Simulation summary

CH7F5N6O2S in P-1, at 1 GPa by mBEEF (remark: doubtful) -> hole mass (harmonic mean over directions) 8.194 m_e